{"compound": "Mn1 O4 Ti1", "space_group": "P2/c", "system": "(001) surface, d_slab = 9.7 Å", "method": "PBEsol+DMFT", "remark": "not the ground state", "calculated band gap [eV]": 1.55}
{"compound": "Fe3 Ni1 Pt2", "space_group": "P4/mmm", "system": "(110) surface, d_slab = 3.7 Å", "method": "HISS", "calculated band gap [eV]": 0.00}
{"compound": "Au6 Bi1 Sn3", "space_group": "Cmc2₁", "system": "(010) surface, d_slab = 10.8 Å", "method": "HISS", "calculated band gap [eV]": 0.00}
{"compound": "hexagonal cesium trichlorovanadate(II)", "space_group": "P6₃/mmc", "system": "(101̄0) surface, d_slab = 12.4 Å", "method": "DFT-HSE06", "remark": "not the ground state", "calculated band gap [eV]": 3.29}
{"compound": "ordered In₀.₅Ga₀.₅S₀.₅Te₀.₅", "space_group": "P3̄m1", "system": "two-dimensional structure, 2 monolayers", "method": "HSE06+D3", "calculated band gap [eV]": 0.80}
{"compound": "N1 Ti2 V2", "space_group": "P4/mmm", "method": "DFT-HSE06", "calculated band gap [eV]": 0.00}
{"compound": "Mo2 S3 Se3 Ta1", "space_group": "Cm", "method": "r2SCAN+D3(BJ)", "calculated band gap [eV]": 0.00}
{"compound": "Al1 Cr1 F6", "space_group": "R3̄", "system": "(112̄0) surface, d_slab = 7.4 Å", "method": "DFT (LDA)", "calculated band gap [eV]": 0.68}
{"compound": "dihafnium nitride", "space_group": "P3̄m1", "system": "(101̄0) surface, d_slab = 16.7 Å", "method": "rev-vdW-DF2", "calculated band gap [eV]": 0.00}
{"compound": "MgScZr2", "space_group": "Pmm2", "system": "(110) surface, 10.3 Å film", "method": "DFT-r2SCAN", "calculated band gap [eV]": 0.00}
{"compound": "Ir1 N2 Sr2", "space_group": "I4/mmm", "system": "(001) surface, d_slab = 18.6 Å", "method": "r2SCAN+SOC", "calculated band gap [eV]": 0.00}
{"compound": "Hf1 Ni1 Si2 Ti1", "space_group": "I4̄m2", "system": "(100) surface, d_slab = 3.8 Å", "method": "GAM", "calculated band gap [eV]": 0.00}